Simulation summary

the gas-phase protolysis TiCpCl3 + HCOOH → Ti(HCOO)CpCl2 + HCl was studied in PW6B95-D3(BJ)//ωB97X-D3(BJ) (remark: the same calculation in ωB97M-V missed its lab check on activation energies), where its singlet TS enthalpy relative to isolated reactants (T = 298 K) equals 23.1 kJ/mol.
a polar Pca2_1 ZrO2(001) slab between the Ta faces of two TaC(111) electrodes shorted together (8 cation monolayers, rocksalt TaC epitaxially strained to the ferroelectric, atomically sharp interfaces, monodomain, P referenced to the Fm-3m fluorite phase) was studied in PBEsol on r²SCAN+rVV10 geometries (remark: not checked against measurements), where its internal electric field along the film normal (positive along the polarization) equals 3.0 MV/cm.
Within ωB97X-D3(BJ), gaseous Ir(Me-amd)(C2H4)⁻ (doublet, anion of: (N,N'-dimethylacetamidinato)(ethylene)iridium) is found to have a zero-point energy E_ZP of 4.969 eV.
Within r²SCAN-D4//ωB97X-D3(BJ), the electron-induced dipolar dissociation of gaseous RuOCl into O⁻ and RuCl⁺ (remark: not checked against measurements; a ground state's spin is unsure) is found to have a thermodynamic energy threshold E_thr at 0 K of 11.76 eV.
the gas-phase dissociative electron attachment e⁻ + Ge2H6 → GeH2(GeH3) + H⁻ was studied in ωB97M-V//ωB97X-D3(BJ) (remark: not checked against measurements), where its thermodynamic energy threshold E_thr at 0 K equals 2.70 eV.
Si-Si bond cleavage in Si(SiH3)F2-SiH3 (a cluster model of silicon) by F⁻ in aqueous solution (explicit solvation by 3 further H2O, 1 mol dm⁻³ etchant, by an associative mechanism) was studied in ωB97M-V/C-PCM//B3LYP-D4 (remark: this method missed its lab check; no saddle was found, so a constrained structure stands in for it; in ωB97M-V/SMD it lies below a neighboring minimum, so is no barrier from that side), where its relative Gibbs energy of TS1 (Si-F formation, 25 °C, separated reactants taken as zero) equals 31.0 kJ/mol.
A surface Cu atom (bonded to 9 Cu, and to S of the adsorbate; level with the adsorbate-free surface's top heavy atom; one of 3 alike) beside adsorbed atomic S on clean (111) surface of copper (adsorption density 1.14 nm⁻²) was studied in PBEsol ΔSCF on r²SCAN+rVV10 geometries, where its binding energy E_b of the copper 2p3/2 level with respect to the Fermi energy after calibration to one experimental line equals 932.75 eV and its Cu 2p3/2 core-level shift with respect to the substrate line equals -0.06 eV.
Within HSE06 on r²SCAN geometries, the (111) CTB in cubic cadmium telluride (CdTe) (F-43m, No. 216) (rotation twin, p = 2×10²⁰ cm⁻³) (remark: not checked against measurements; the cell has little or no gap) is found to have a fault energy per unit area of 4.6 mJ/m².
*Mo(NH3)Cl3 → *MoCl3 + *NH3 on β-Mo2N(001) (Mo/N-terminated) was studied in harmonic transition-state theory on rev-vdW-DF2 (remark: this method missed its lab check on barriers; the program warned about an electronic state; the barrier may be far too high, as the path may not begin at the reactant's lowest pose), where its base-10 logarithm of the per-site reverse rate constant in s⁻¹ at 300 °C and unit coverages equals 6.5.
Within PBEsol ΔSCF on r²SCAN+rVV10 geometries, a C atom (bonded to 3 C and Ir) of gaseous (1,5-cyclooctadiene)(ethylcyclopentadienyl)iridium (Ir(EtCp)(cod)) (isolated molecule) (remark: its lab check passed, but lacked some of these elements) is found to have a C 1s binding energy (referenced to the vacuum level, calibrated to one measured line) of 290.32 eV and a C 1s chemical shift referenced to the carbon atom bonded to 4 H in the free CH4 molecule of -0.52 eV.
F occupying the oxygen site in a-In2O3 (+1 charge state, F as fluoride coordinated to three In atoms at 2.23, 2.26 and 2.56 Å) was studied in r2SCAN (remark: a learned potential made the glass), where its ω_max of the defect (harmonic, host fixed) equals 351 cm⁻¹ and its Bader charge of that F equals -0.82 e.
Within r²SCAN+rVV10, CoCp(CO)2 adsorbed on fluorinated monoclinic HfO2(-111), with 18.3 F per nm² (molecular adsorption, coverage 0.76 nm⁻²) (remark: not checked against measurements; the surface is metastable, as it has a lower form; a bond of the surface opens) is found to have an adsorption energy E_ads (negative = exothermic) of -0.95 eV.
Within rev-vdW-DF2, Ru at the Cu(111)/bilayer graphene coincidence interface (1 solute atom/0.66 nm², supercell matching 12:13 surface cells, rotation θ = 16.1°, ε(graphene) = -1.5%, -1.5%) (remark: not checked against measurements; an idealized interface, with no sites tried inside the graphene) is found to have an impurity segregation energy from substitutional solution in bulk copper, energetically most favourable site (negative if bound) of 0.14 eV.
Within r2SCAN, an O atom (bonded to 1 In, 1 Ga and 1 Zn at 1.83 to 2.13 Å) in amorphous mixed oxide of indium, gallium and zinc in the atomic proportions 1:3:2 (defect-free, melt-quenched sample 7) (remark: such values missed their lab check; a learned potential made the glass) is found to have a nuclear quadrupole coupling constant C_Q of ¹⁷O of 4.76 MHz and a quadrupole asymmetry parameter η of 0.87.
Within r2SCAN, an O interstitial in orthorhombic zirconium monosilicide (ZrSi) (Cmcm, No. 63) is found to have a relaxation volume V_rel calculated with a supercell of 192 lattice sites of 8.4 Å³, a separation between the defect atom and its nearest Zr neighbour of 2.14 Å and a Bader charge of the O defect atom of -1.38 e.
Within r2SCAN, W-substituted InGaZnO4 (R3m, 25% of the Zn sublattice, 3.1×10²¹ cm⁻³) (Ga and Zn ordered into separate layers, periodic C_1h impurity centers in the neutral charge state, lattice vectors from r2SCAN before doping, SOC off) (remark: not checked against measurements; another form is close in energy, and other methods may prefer it; its carriers are neither clearly free nor bound; the valence band edge is ill-defined) is found to have a mean energy of the minority-spin W d level in the conduction band (above the valence band edge) of 4.97 eV, a bottom of the minority-spin W d level in the conduction band (above the valence band edge) of 4.22 eV, a top of the minority-spin W d level in the conduction band (above the valence band edge) of 5.59 eV, a filling fraction of the minority-spin W d level resonant with the conduction band of 0.0 % and a share on W of the minority-spin W d level in the conduction band of 56 %.
Within r²SCAN on HSE06 geometries, a complex of a Sn dopant on a Ga site and a Ga vacancy defect in monoclinic IGZO (InGaZnO4) (P2/m, No. 10) (Ga and Zn ordered in rows, charge -1, spin 1/2, about C1 symmetry, nucleus: O with 3 In at 2.09 to 2.11 Å, 3.17 Å from the atom with the most spin) (remark: this charge is never the stable one) is found to have a ¹⁷O nuclear quadrupole coupling e²Qq/h of 2.62 MHz and a spin-up minus spin-down electron count in the atom's Voronoi cell of 0.056 electrons.
Within optB88-vdW//r²SCAN+rVV10, pentakis(dimethylamido)tantalum adsorbed on a full inhibitor layer of acetylacetone (enol) (bound by Hacac → C5H7O2* + ½ H2; 2.7 per nm²), less one molecule per cell, on bare W(110) (1.48 nm² cell) (remark: not checked against measurements) is found to have a ΔE_ads for the molecularly adsorbed state (negative = stable) of -1.19 eV.
beta-PbLi (r2SCAN-relaxed structure) was studied in LAK (remark: the lattice has imaginary phonons at 295 K in one or more functionals), where its ballistic conductance per unit area across the (001) plane equals 0.785 ×10¹⁵ S/m², its ballistic conductance per unit area across the (110) plane equals 0.904 ×10¹⁵ S/m² and its ballistic conductance per unit area across the (111) plane equals 0.991 ×10¹⁵ S/m².
SiI4 on (2×1) Si0.5Ge0.5(100) with the dimer dangling bonds saturated by hydrogen, one H per dimer atom (molecular adsorption, coverage 0.82 nm⁻²) was studied in HSE06-D3//r²SCAN+rVV10 (remark: not checked against measurements; one random arrangement of the alloy), where its adsorption energy E_ads (negative = exothermic) equals -0.80 eV.
An O atom (bonded to 4 In; 2.55 Å from the defect) at an O vacancy holding one H (charge +1; as H on metal; the missing O was bonded to 4 In; nearest metals In at 2.0 Å, In at 2.4 Å, In at 2.5 Å, In at 2.6 Å and In at 3.2 Å) in amorphous indium-gallium oxide (3:1 In:Ga) was studied in r2SCAN (remark: such values missed their lab check; a learned potential made the glass), where its nuclear quadrupole coupling constant C_Q of ¹⁷O equals 3.54 MHz and its quadrupole asymmetry parameter η equals 0.39.
charge-compensated Gd/Si co-doped polar orthorhombic Hf0.5Zr0.5O2 (Pca2_1) with Gd on 6.25% and Si on 3.12% of cation sites and vacancies on 1.56% of O sites (no applied stress, one quasirandom Zr15Hf14Gd2SiO63 supercell, single-domain homogeneous reversal by way of the T phase (P4_2/nmc)) was studied in PBEsol (remark: the same calculation in r2SCAN+rVV10 missed its lab check; real films switch at far lower fields), where its intrinsic coercive field from max. dE/dP along the path, forward switching equals 7.8 MV/cm and its intrinsic coercive field for backward switching, from the steepest slope of the energy path equals 5.4 MV/cm.
A Zn dopant on a Hf site in hafnon (hafnium silicate) (ground-state structure at each charge state q) was studied in DD-r²SCAN (remark: not checked against measurements), where its P_min (q = 0), lowest principal value of the elastic dipole tensor P_ij (P > 0 for expansion) equals -3.9 eV, its intermediate principal elastic dipole component, charge 0 (sign convention: positive = expansive) equals 4.9 eV and its maximum eigenvalue of the elastic dipole tensor P_ij for q = 0 (positive = expansive) equals 10.8 eV.
gaseous InCl2(StBu) (name: (tert-butanethiolato)dichloroindium) was studied in ωB97M-V//ωB97X-D3(BJ), where its In 5s character of the excess-electron orbital in the relaxed anion equals 32 %, its In 5p character of the excess-electron orbital in the relaxed anion equals 29 %, its Cl 3p character of the excess-electron orbital in the relaxed anion equals 17 %, its S 3p character of the excess-electron orbital in the relaxed anion equals 12 %, its excess-electron orbital weight outside the occupied free-atom shells (relaxed anion) equals 6 % and its RMS radius of the excess-electron orbital in the relaxed anion equals 2.2 Å.
gaseous isoprene (name: 2-methyl-1,3-butadiene) was studied in r²SCAN-D4//ωB97X-D3(BJ) (remark: this method's mean absolute error is over its lab check's limit), where its first vertical ionization energy equals 8.59 eV.
Within LDA, Pca2₁ Hf0.5Zr0.5O2 with 6.25% Er on cation sites, compensated by vacancies on 1.56% of O sites (film orientation (001), biaxial strain +2%, alloy model: one Hf15Zr15Er2O63 SQS, domain state: single, tensor axes: 1 = long axis, 3 = P direction from the fluorite reference) (remark: not checked against measurements) is found to have a stiffness tensor element c44 of 82 GPa, a stiffness tensor element c55 of 74 GPa and a stiffness tensor element c66 of 104 GPa.
Within r²SCAN on r²SCAN+rVV10 geometries, a surface Ir atom (bonded to H and 9 Ir; level with the adsorbate-free surface's top heavy atom; one of 4 alike) beside reacted AsH3 (split into As (on Ir) and 3 × H (on Ir)) on bare Ir(111) (coverage 0.98 per nm²) (remark: other products may be lower) is found to have an Ir Bader charge (ground state) of -0.03 e and a Bader charge on core-ionised Ir, counting the hole's positive charge of -0.19 e.
Within PBEsol, interstitial N at the Σ7 (321)[-111] symmetric tilt grain boundary in CsCl-type RuAl (one solute atom per 1.00 nm²) (remark: not checked against measurements) is found to have a change in Griffith work of interfacial separation per solute atom (Rice-Wang, negative if embrittling), solute at the energetically preferred site on either fracture surface of -0.89 eV.
Within r²SCAN+rVV10, tetragonal (P42/nmc) ZrO2 with Al on 6.25% of the cation sites and Ta on 6.25% of the cation sites (clamped to the polar phase's (001) plane at 0% biaxial strain, in its own lowest orientation, one quasi-random Zr28Al2Ta2O64 cell) (remark: the tetragonal cell is distorted, and is tetragonal only on average) is found to have a ρ of 6.186 g cm⁻³ and an effective polar phonon wavenumber of 237 cm⁻¹.
Within rev-vdW-DF2, CH3NH adsorbed on Sc/Si-terminated ScSi(010) (axes c < a < b) is found to have a shortest N–Sc bond length between adsorbate and surface of 2.28 Å, a length of the longest C-H bond within the adsorbed species of 1.11 Å, a d(C–N) in the adsorbate of 1.48 Å and a d(N–H) in the adsorbate of 1.03 Å.
the gas-phase reaction Ga(OEt)3 + H2S → Ga(OEt)2(SH) + EtOH was studied in transition-state theory on ωB97M-V//PBE0-D3(BJ) (remark: not checked against measurements; the reactants first form a complex; the barrier from the reactants' complex may be much higher), where its log10 of the pseudo-first-order rate constant in s⁻¹ at 100 Pa of co-reactant and 200 °C equals 3.9, its log10 of the pseudo-first-order rate constant in s⁻¹ at 100 Pa of co-reactant and 300 °C equals 3.6 and its log10 of the pseudo-first-order rate constant in s⁻¹ at 100 Pa of co-reactant and 400 °C equals 3.4.
Pca2₁ HfO2 with 6.25% Al on cation sites, compensated by vacancies on 1.56% of O sites ((111) film, +2% biaxial strain, one Hf30Al2O63 SQS) was studied in r²SCAN+rVV10 (remark: not checked against measurements), where its a equals 5.256 Å, its cell parameter b equals 5.051 Å and its lattice parameter c equals 5.043 Å.